DFT results

delta-TaN, at the r2SCAN equilibrium geometry by HSE06 (remark: the lattice has imaginary phonons at 295 K in one or more functionals) → ballistic-limit conductance per cross-sectional area, current crossing the (001) plane 1.48 ×10¹⁵ S/m², ballistic-limit conductance per cross-sectional area, current crossing the (110) plane 1.65 ×10¹⁵ S/m², ballistic-limit conductance per cross-sectional area, current crossing the (111) plane 1.69 ×10¹⁵ S/m²
φ-AgIn2, at the r2SCAN equilibrium geometry by HSE06 → ballistic-limit conductance per cross-sectional area, current crossing the (001) plane 0.822 ×10¹⁵ S/m², ballistic-limit conductance per cross-sectional area, current crossing the (100) plane 0.808 ×10¹⁵ S/m², ballistic-limit conductance per cross-sectional area, current crossing the (110) plane 0.745 ×10¹⁵ S/m², ballistic-limit conductance per cross-sectional area, current crossing the (101) plane 0.784 ×10¹⁵ S/m², ballistic-limit conductance per cross-sectional area, current crossing the (111) plane 0.800 ×10¹⁵ S/m²
Pt2Te3 (No. 166), at the r2SCAN equilibrium geometry by PBEsol (remark: without dispersion, so weakly bound layers or chains may lie too far apart) → ballistic-limit conductance per cross-sectional area, current crossing the (0001) plane 0.179 ×10¹⁵ S/m², ballistic-limit conductance per cross-sectional area, current crossing the (10-10) plane 0.312 ×10¹⁵ S/m², ballistic-limit conductance per cross-sectional area, current crossing the (11-20) plane 0.309 ×10¹⁵ S/m², ballistic-limit conductance per cross-sectional area, current crossing the (10-11) plane 0.313 ×10¹⁵ S/m²
Ba2Cu3P4 (No. 72), r2SCAN-optimized geometry with lattice parameters c < a < b by HSE06 → ballistic-limit conductance per cross-sectional area, current crossing the (001) plane 0.245 ×10¹⁵ S/m², ballistic-limit conductance per cross-sectional area, current crossing the (100) plane 0.275 ×10¹⁵ S/m², ballistic-limit conductance per cross-sectional area, current crossing the (010) plane 0.209 ×10¹⁵ S/m², ballistic-limit conductance per cross-sectional area, current crossing the (110) plane 0.262 ×10¹⁵ S/m², ballistic-limit conductance per cross-sectional area, current crossing the (101) plane 0.271 ×10¹⁵ S/m², ballistic-limit conductance per cross-sectional area, current crossing the (011) plane 0.232 ×10¹⁵ S/m²
LaOsSi3 (No. 107), at the r2SCAN equilibrium geometry by r²SCAN + spin-orbit coupling → ballistic-limit conductance per cross-sectional area, current crossing the (001) plane 0.510 ×10¹⁵ S/m², ballistic-limit conductance per cross-sectional area, current crossing the (100) plane 0.357 ×10¹⁵ S/m², ballistic-limit conductance per cross-sectional area, current crossing the (110) plane 0.344 ×10¹⁵ S/m², ballistic-limit conductance per cross-sectional area, current crossing the (101) plane 0.391 ×10¹⁵ S/m², ballistic-limit conductance per cross-sectional area, current crossing the (111) plane 0.366 ×10¹⁵ S/m²
KRh2P2 (No. 139), at the r2SCAN equilibrium geometry by LAK → ballistic-limit conductance per cross-sectional area, current crossing the (001) plane 0.0685 ×10¹⁵ S/m², ballistic-limit conductance per cross-sectional area, current crossing the (100) plane 0.390 ×10¹⁵ S/m², ballistic-limit conductance per cross-sectional area, current crossing the (110) plane 0.384 ×10¹⁵ S/m², ballistic-limit conductance per cross-sectional area, current crossing the (101) plane 0.374 ×10¹⁵ S/m², ballistic-limit conductance per cross-sectional area, current crossing the (111) plane 0.376 ×10¹⁵ S/m²
Re7B3 (No. 186), at the r2SCAN equilibrium geometry by r²SCAN + spin-orbit coupling → ballistic-limit conductance per cross-sectional area, current crossing the (0001) plane 0.466 ×10¹⁵ S/m², ballistic-limit conductance per cross-sectional area, current crossing the (10-10) plane 0.433 ×10¹⁵ S/m², ballistic-limit conductance per cross-sectional area, current crossing the (11-20) plane 0.432 ×10¹⁵ S/m², ballistic-limit conductance per cross-sectional area, current crossing the (10-11) plane 0.454 ×10¹⁵ S/m²
CsHg2 (No. 74), crystal structure from r²SCAN, cell edges a, b, c in order of increasing length by r²SCAN + spin-orbit coupling → ballistic-limit conductance per cross-sectional area, current crossing the (111) plane 0.236 ×10¹⁵ S/m²
Zr9Pt11 (No. 87), at the r2SCAN equilibrium geometry by r²SCAN + spin-orbit coupling → ballistic-limit conductance per cross-sectional area, current crossing the (001) plane 0.316 ×10¹⁵ S/m², ballistic-limit conductance per cross-sectional area, current crossing the (100) plane 0.241 ×10¹⁵ S/m², ballistic-limit conductance per cross-sectional area, current crossing the (110) plane 0.233 ×10¹⁵ S/m², ballistic-limit conductance per cross-sectional area, current crossing the (101) plane 0.297 ×10¹⁵ S/m², ballistic-limit conductance per cross-sectional area, current crossing the (111) plane 0.284 ×10¹⁵ S/m²
Hf2InC MAX phase, at the r2SCAN equilibrium geometry by r²SCAN + spin-orbit coupling → ballistic-limit conductance per cross-sectional area, current crossing the (0001) plane 0.136 ×10¹⁵ S/m², ballistic-limit conductance per cross-sectional area, current crossing the (10-10) plane 0.439 ×10¹⁵ S/m², ballistic-limit conductance per cross-sectional area, current crossing the (11-20) plane 0.417 ×10¹⁵ S/m², ballistic-limit conductance per cross-sectional area, current crossing the (10-11) plane 0.434 ×10¹⁵ S/m²
LuAgPb (P-62m), r2SCAN structure by r2SCAN → ballistic-limit conductance per cross-sectional area, current crossing the (0001) plane 0.112 ×10¹⁵ S/m², ballistic-limit conductance per cross-sectional area, current crossing the (10-10) plane 0.0652 ×10¹⁵ S/m², ballistic-limit conductance per cross-sectional area, current crossing the (11-20) plane 0.0648 ×10¹⁵ S/m², ballistic-limit conductance per cross-sectional area, current crossing the (10-11) plane 0.104 ×10¹⁵ S/m²
LiSr2Ge3 (No. 70), crystal structure from r²SCAN, cell edges a, b, c in order of increasing length by PBEsol → ballistic-limit conductance per cross-sectional area, current crossing the (111) plane 0.0666 ×10¹⁵ S/m²